Simulation summary

[DFT-r2SCAN] Ba2Pt4Ge3Bi [P-4m2, No. 115]: wavelength (dip in reflectance) = 670 nm, reflectance (dip in reflectance) = 54 %
[DFT-r2SCAN] Ti2BiAs [P63/mmc]: wavelength (dip in reflectance) = 650 nm, reflectance (dip in reflectance) = 45 %
[DFT-r2SCAN] CoVTi [Amm2, No. 38]: wavelength (dip in reflectance) = 460 nm, reflectance (dip in reflectance) = 57 %
[DFT-r2SCAN] Hf4Ru3Cu [Pmmm]: wavelength (dip in reflectance) = 420 nm, reflectance (dip in reflectance) = 43 %
[DFT-r2SCAN] Pt2CoW [I4/mmm, No. 139]: wavelength (dip in reflectance) = 660 nm, reflectance (dip in reflectance) = 57 %
[DFT-r2SCAN] La3Pd3Zn [Cmcm]: wavelength (dip in reflectance) = 410 nm, reflectance (dip in reflectance) = 38 %
[DFT-r2SCAN] beta-SnLi [I41/amd, No. 141]: wavelength (dip in reflectance) = 680 nm, reflectance (dip in reflectance) = 57 %
[DFT-r2SCAN] Pt2Y3Si4 [C2/m, No. 12]: wavelength (dip in reflectance) = 440 nm, reflectance (dip in reflectance) = 34 %